{"compound": "Hg0.25Cd0.75S/Zn0.0625Cd0.9375S0.75Se0.25 on InP(110)", "method": "HSE06 with spin–orbit coupling", "conduction-band offset (Zn0.0625Cd0.9375S0.75Se0.25 minus Hg0.25Cd0.75S) [eV]": 0.324, "valence-band offset (Hg0.25Cd0.75S minus Zn0.0625Cd0.9375S0.75Se0.25) [eV]": -0.026, "calculated band gap Eg of Hg0.25Cd0.75S [eV]": 1.600, "calculated band gap Eg of Zn0.0625Cd0.9375S0.75Se0.25 [eV]": 1.898}
{"compound": "crystalline W in contact with amorphous Al2O3, interfacial oxygen 2 nm⁻²", "method": "r2SCAN", "remark": "a learned potential made the glass", "metal work function after separation from the dielectric [eV]": 4.890, "unrelaxed Wad [J m-2]": 2.042}
{"compound": "HfN/ZnO(10-10) metal-semiconductor junction", "method": "r2SCAN", "interfacial energy [J m-2]": -1.41}
{"compound": "ZrZn2/Si(100) metal-semiconductor junction", "method": "r²SCAN with HSE06 band edges", "remark": "this method failed its lab check", "Schottky barrier height for electrons [eV]": 0.28, "Schottky barrier height for holes [eV]": 0.83}
{"compound": "tetragonal Nb3Si2(111) on a trigonal Te(10-10) substrate", "method": "r²SCAN+rVV10", "smallest cross-interface atomic separation [Å]": 2.57, "dipole potential step across the interface [eV]": -0.47}
{"compound": "HfNi2Ga/diamond(110) metal-semiconductor junction", "method": "r²SCAN with HSE06 band edges", "remark": "this method failed its lab check", "Schottky barrier height for electrons [eV]": 4.32, "Schottky barrier height for holes [eV]": 0.98}
{"compound": "monolayer antimonene on Ti3C2Cl2", "method": "r²SCAN+rVV10 with HSE06 band edges", "remark": "this method failed a lab check: a barrier's change between two contacts, against spectra", "Schottky barrier height for electrons [eV]": 1.164, "Schottky barrier height for holes [eV]": 0.305}
{"compound": "trigonal Ta2C(0001) on a monoclinic MnPS3(001) substrate", "method": "r²SCAN+rVV10", "smallest cross-interface atomic separation [Å]": 2.36, "dipole potential step across the interface [eV]": -0.40}
{"compound": "Pm-3m MgAg(110) on Fddd Ag2SeO4(011)", "method": "r²SCAN+rVV10 with HSE06 band edges", "remark": "this method failed a lab check: a barrier's change between two metals on one substrate", "Schottky barrier height for electrons [eV]": -0.10, "Schottky barrier height for holes [eV]": 2.13}
{"compound": "MoO3/WSe2 heterobilayer", "method": "HSE06 with r²SCAN's spin-orbit shift", "remark": "unreliable, as it has next to no gap", "calculated band gap Eg of WSe2 [eV]": 1.720, "calculated band gap Eg of MoO3 [eV]": 3.037}
{"compound": "Hf5Ge3/CdTe(001) metal-semiconductor junction", "method": "r²SCAN with HSE06 band edges", "remark": "this method failed its lab check", "Schottky barrier height for electrons [eV]": 0.48, "Schottky barrier height for holes [eV]": 0.77}
{"compound": "Rh2Si/Si(100) metal-semiconductor junction, with Hf segregation", "method": "r2SCAN", "interfacial energy [J m-2]": 0.04}
{"compound": "Ca3Au on β-Ga2O3(001)", "method": "r²SCAN with HSE06 band edges", "remark": "this method failed its lab check", "Schottky barrier height for electrons [eV]": 0.08, "Schottky barrier height for holes [eV]": 4.11}
{"compound": "NbNi in contact with amorphous Al2O3", "method": "r2SCAN", "remark": "a learned potential made the glass", "metal work function after separation from the dielectric [eV]": 4.014, "unrelaxed Wad [J m-2]": 2.235}
{"compound": "trigonal Si3N4(10-10) on a rhombohedral NaTmS2(10-14) substrate", "method": "r²SCAN+rVV10", "work per unit area to separate the interface into two free surfaces [J m-2]": 1.26, "smallest cross-interface atomic separation [Å]": 2.14, "dipole potential step across the interface [eV]": 0.45}
{"compound": "ReO3-type ScF3(110) on a monoclinic ZrS3(001) substrate", "method": "r²SCAN+rVV10", "work per unit area to separate the interface into two free surfaces [J m-2]": 0.09, "smallest cross-interface atomic separation [Å]": 2.99, "dipole potential step across the interface [eV]": -0.11}